DFT results

[DFT-r2SCAN] Co-Ag compound Co₇Ag (Fmm2), (001) in-plane biaxial strain of +3%: D(E) averaged from about 0.2 eV below to about 0.2 eV above E_F = 0.743 states/eV per atom, spin polarization near the Fermi level = -65.59 %, maximum site-projected spin moment = 1.906 Bohr magnetons
[r²SCAN+SOC] HfZr3Pb2As2 (P3m1): D(E) averaged from about 0.2 eV below to about 0.2 eV above E_F = 0.735 states/eV per atom
[DFT-r2SCAN] Pt-Cu compound Pt₃Cu₅ (Cmmm) (remark: doubtful): D(E) averaged from about 0.2 eV below to about 0.2 eV above E_F = 0.513 states/eV per atom
[DFT-HSE06] body-centered cubic aluminum, under an applied pressure of 2.5 GPa: D(E) averaged from about 0.2 eV below to about 0.2 eV above E_F = 0.347 states/eV per atom, Fermi-surface average of v_F = 18.54 10⁵ m/s
[DFT-PBEsol] Fe-Ir-Pd-Mn compound FeIrPdMn (I4̄m2): D(E) averaged from about 0.2 eV below to about 0.2 eV above E_F = 0.696 states/eV per atom, Fermi-surface average of v_F = 3.233 10⁵ m/s, maximum site-projected spin moment = 3.110 Bohr magnetons
[LAK] nickel platinum silicide (Ni₂PtSi) (Pmma) (remark: doubtful: the cell's symmetry or starting geometry may have kept it from a lower structure): D(E) averaged from about 0.2 eV below to about 0.2 eV above E_F = 0.622 states/eV per atom
[DFT-PBEsol] Ti2Pt3 (Cmcm): D(E) averaged from about 0.2 eV below to about 0.2 eV above E_F = 0.646 states/eV per atom
[DFT-PBEsol] ordered Ta₀.₆Nb₀.₄C (Immm), +2.25% biaxial strain in (010), no Poisson relaxation: D(E) averaged from about 0.2 eV below to about 0.2 eV above E_F = 0.353 states/eV per atom, elastic strain energy = 28.80 meV/atom, ⟨σ_∥⟩ (tension positive) = 17.45 GPa